DFT results

formula & system & method & remark & Cu 2p3/2 XPS peak position on a Fermi-referenced binding-energy scale calibrated with one measured line [eV] & Cu 2p3/2 relative binding energy (substrate line set to zero) [eV] \\
\hline
bare Cu(111) & surface Cu atom (bonded to 9 Cu, and to S of the adsorbate; 0.1 Å above the adsorbate-free surface's top heavy atom) beside intact adsorbed MeSH, coverage 1.14 per nm² & PBEsol ΔSCF on r²SCAN+rVV10 geometries & its lab check passed, but had no case like this & 932.81 & 0.00 \\